DFT results

Q: What does r2SCAN (our DFT code, on VASP's structure) give for the Si/amorphous Ti₀.₅₀Si₀.₅₀ interface (sample 14) with P in place of Si at site 2 of layer 2 (neighboring atoms: 2 Ti and 3 Si)?
A: The impurity segregation energy from the bulk is -0.544 eV and the Φ_Bn shift is -0.103 eV.

Task: estimate the r2SCAN (VASP, relaxed) result for Sb for Si in plane 2 (site 1, with 3 Ge and 1 Si as neighbours) at a contact of amorphous Ti0.50(Si,Ge)0.50 on Si0.5Ge0.5, wide sample 1.
Answer: impurity segregation energy from the bulk -0.934 eV, Φ_Bn shift -0.173 eV and V_doped − V_undoped 7.37 Å3